DFT results

| Crystal | System | Method | Remark | Length of the Si–O bond [Å] | Length of the Si–C bond [Å] | Si–O bond length to the adsorbate [Å] |
|---|---|---|---|---|---|---|
| amorphous SiO2 with 4.1 Si-CH3 per nm² | surface Si atom (bonded to 2 O and C, and to O of the adsorbate; 1.8 Å below the adsorbate-free surface's top heavy atom) beside reacted hexafluoroacetylacetone (enol) (turned into C6H5F6O2 (with CH3 from the slab, on Si)), coverage 0.69 per nm² | r2SCAN+rVV10 | one small patch, and a learned potential made the glass; other products may be lower | 1.63 | 1.83 | 1.65 |